HfSeTe [Cm], I substituting for Te (site 4 of 5), 1 in 10 by TM -> density of states N(E) averaged over approximately E<sub>F</sub> ± 0.4 eV 0.266 states/eV per atom
Ti<sub>5</sub>Ru<sub>7</sub> [P-3m1, No. 164] by DFT (r2SCAN) -> density of states N(E) averaged over approximately E<sub>F</sub> ± 0.4 eV 1.044 states/eV per atom
A15 Ta3Au [Pm-3n], Fe substituting for Ta, 1 in 24 by DFT-PBEsol -> density of states N(E) averaged over approximately E<sub>F</sub> ± 0.4 eV 1.062 states/eV per atom, spin polarization near E<sub>F</sub> -4.05 %, total spin magnetic moment of the cell 1.081 Bohr magnetons, maximum local spin moment 1.399 Bohr magnetons
ScZn2Ga [P4/mmm], neutral Sc-on-Zn antisite, 32-atom cell by mTASK -> density of states N(E) averaged over approximately E<sub>F</sub> ± 0.4 eV 0.446 states/eV per atom
Y<sub>2</sub>HfZrN<sub>4</sub> [P2/m, No. 10], neutral point defect Hf<sub>Zr</sub>, 64 atoms per supercell by DFT (r2SCAN) (remark: doubtful) -> density of states N(E) averaged over approximately E<sub>F</sub> ± 0.4 eV 0.260 states/eV per atom
Pt<sub>5</sub>InBi [P4/mmm, No. 123], neutral point defect V<sub>In</sub>, 28 atoms per supercell by r2SCAN+SOC -> density of states N(E) averaged over approximately E<sub>F</sub> ± 0.4 eV 0.521 states/eV per atom
TiMo2 [Fd-3m], Mn substituting for Mo, 1 in 16 by hybrid DFT (HSE06) -> density of states N(E) averaged over approximately E<sub>F</sub> ± 0.4 eV 0.433 states/eV per atom
Ag<sub>9</sub>In<sub>5</sub> [P3m1, No. 156] by OFR2 (remark: doubtful) -> density of states N(E) averaged over approximately E<sub>F</sub> ± 0.4 eV 0.318 states/eV per atom